Q: What does PET-OMat-S (machine-learned potential) give for Hg3Cd2Se5 (R-3m)?
A: The heat of formation is -0.21 eV/atom.